Simulation summary

Formula  Space group  Case  Method  Remark  Result
the gas-phase dissociative ionization e⁻ + Ru(NH2)(hfac)(CO)2 → Ru(NH2)(CO)2 + hfac⁺ (rearranged) + 2 e⁻  -  hfac: hexafluoroacetylacetonato  r²SCAN-D4//ωB97X-D3(BJ)  not checked against measurements  thermochemical threshold energy at 0 K 13.77 eV
Ga-Zn-O in the amorphous phase (Ga:Zn at. ratio 1:2)  -  Zn atom (bonded to 4 O; 2.59 Å from the defect) at interstitial H (charge -1; as a hydroxyl; nearest metals Ga at 2.5 Å, Zn at 2.6 Å, Ga at 2.7 Å, Zn at 2.7 Å and Zn at 2.7 Å)  r²SCAN  not checked against measurements; a learned potential made the glass; metals trap two of the electrons, and in HSE06 such forms are almost never as stable as charge +1; without the cell's charged background, about 0.2 eV higher per unit of positive charge; with the core hole its sign may differ  initial-state Zn 1s binding-energy shift (relative to its element's mean in the defect-free film) -0.50 eV; initial-state Zn 1s binding-energy shift (relative to the same atom without the defect) -0.05 eV
GaN(0001) with 1.0 × 10¹⁴ HCl/cm² adsorbed on an initial termination of 75% Ga–NH₂ and 25% Ga–NH₃  -  1.05 nm² slab cell  HSE06//r²SCAN+rVV10  a rebuilt layer, which a real surface needn't reach; the polar slab has an unscreened field  shift of the vacuum level from the unmodified surface (against the potential deep in the slab) 0.70 eV
cubic Mo  Im3̄m, cubic  free-standing (110) slab, 4.91 nm thick,, 22-atomic-layer-thick film  r²SCAN  -  density of states at the Fermi level 0.593 states/(eV atom)
zinc-blende ZnS  F4̄3m, cubic  P_S, charge +3, C1 symmetry, further mode above the host's phonon bands: the 3rd highest of 3 calculated, largest on an S with 4 Zn as neighbours  r²SCAN  the defect has a further local mode, which wasn't calculated; the cell may be too small  harmonic wavenumber 385 cm-1
hydroxylated (101) surface of α-cristobalite SiO₂, 4.9 OH nm⁻², all single silanols  -  reaction O-H* + V(NEtMe)4 → O-V(NEtMe)3* + HNEtMe (first ligand exchange), in-plane supercell area 1.63 nm²  r²SCAN+rVV10  other bonds change too  zero-point correction to the reaction energy (from the separated reactants to the separated products) 0.05 eV
Pd diffusion within the Σ5 symmetric tilt grain boundary with (210) boundary plane and [001] tilt axis in fcc Rh  -  -  r²SCAN  this method missed its lab check  activation energy including any defect formation (along [001]) 2.38 eV; activation energy including any defect formation (along [1-20]) 2.61 eV; activation energy in the easiest direction minus the bulk's -1.18 eV; activation energy in the easiest direction minus the bulk's, plus the segregation energy -1.60 eV
wurtzite AlN  -  nearest-neighbor Si_Al–Mg_Al pair, charge +1, spin 1/2, about C1 symmetry, nucleus: Al with 4 N at 1.86 to 1.91 Å, 1.9 Å from the atom with the most spin  r²SCAN on HSE06 geometries  the isotropic part lacks core polarization  isotropic ²⁷Al hyperfine coupling a -23.8 MHz; axial ²⁷Al hyperfine coupling b (A∥ = a + 2b) 0.89 MHz